## Ga vacancy near the GaN(0001)/HfO<sub>2</sub> interface, d = 3.5 Å from interface 1 into GaN, (0001) Ga-face of GaN abutting HfO<sub>2</sub>, NN: 4 N
HSE06 hybrid DFT results
remark: one site in one model; a metastable level; this method missed its lab check
transition level above valence band of GaN (-1/-2): 1.52 eV
transition level below conduction band of GaN (-1/-2): 1.69 eV
transition level above valence band of amorphous HfO2 (-1/-2): 2.61 eV
transition level below conduction band of amorphous HfO2 (-1/-2): 2.94 eV

## V_GaH_3 complex near the Al<sub>2</sub>O<sub>3</sub>/GaN(0001) interface, 0.8 Å into the GaN from its (0001) gallium-face interface with Al<sub>2</sub>O<sub>3</sub> (interface 1)
HISS results
remark: one site in one model; a metastable level in HSE06; the defect moves or rebonds away from this site; includes a wider rearrangement of the stack; the same calculation in HSE06 missed its lab check
transition level above valence band of GaN (+3/+2): 1.90 eV

## interstitial H atom near the interface of SiO<sub>2</sub> with GaN(1-100), site in a-SiO<sub>2</sub> at 2.9 Å from interface no. 2, bound to 1 O in the +1 state and to 2 Ga in the -1 state
r2SCAN meta-GGA results
remark: one site in one model; one charge is only metastable; its depth differs with its charge; the same calculation in HSE06 missed its lab check
transition level above valence band of GaN (+1/0): 4.30 eV
transition level above valence band of GaN (+1/-1): 3.00 eV

## interstitial H atom near the interface of Al<sub>2</sub>SiO<sub>5</sub> with GaN(0001), z = 0.3 Å into the GaN from interface 2, GaN N face (000-1) against Al<sub>2</sub>SiO<sub>5</sub>, coordination 1 N (q = +1) and 1 Si (q = -1)
HSE06 hybrid DFT results
remark: one site in one model; a metastable level; the H stays a proton, with its electrons on the stack's own atoms; this method missed its lab check
transition level above valence band of GaN (0/-1): 2.40 eV
transition level below conduction band of GaN (0/-1): 0.81 eV
transition level above valence band of amorphous Al2SiO5 (0/-1): 3.35 eV
transition level below conduction band of amorphous Al2SiO5 (0/-1): 2.36 eV

## V_Ga near the interface of pseudomorphic Al<sub>0.25</sub>Ga<sub>0.75</sub>N on GaN(0001), interface 2: N-polar GaN(000-1) against Al<sub>0.25</sub>Ga<sub>0.75</sub>N, site 1.6 Å into GaN with 4 N neighbours
r2SCAN meta-GGA results
remark: one site in one model; the defect moves or rebonds away from this site; the same calculation in HSE06 missed its lab check
transition level above valence band of GaN (+3/0): 0.13 eV

## interstitial H near the interface of pseudomorphic Al0.5Ga0.5N on GaN(0001), 2.7 Å into the GaN from interface 1, the Ga face, (0001), of GaN against Al0.5Ga0.5N, bonded to 1 N at charge +1, bonded to 3 Ga at charge -1
HISS results
remark: one site in one model; a metastable level in HSE06; the same calculation in HSE06 missed its lab check
transition level above valence band of GaN (0/-1): 2.43 eV

## an N vacancy with added 2 H near the interface of Si3N4 on the polar faces of GaN, 6.0 Å into the GaN from interface 2, the N face, (000-1), of GaN against Si3N4
HSE06 hybrid DFT results
remark: one site in one model; a metastable level; this method missed its lab check
transition level above valence band of GaN (0/-1): 2.99 eV